Crystal	Symmetry	Case	Functional	Vacuum work function [eV]
CaCu2As2(100)	P4/nmm, tetragonal	6.2 Å film	hybrid DFT (HSE06)	4.6
Fe3Sn(10-10)	P6_3/mmc, hexagonal	4.6 Å film	hybrid DFT (HSE06)	4.5
PtAu	P4/nmm	(101) surface, 10.6 Å film	DFT-PBEsol	5.4
MgYTl(10-10)	P-62m, hexagonal	6.5 Å film	DFT (r2SCAN)	3.2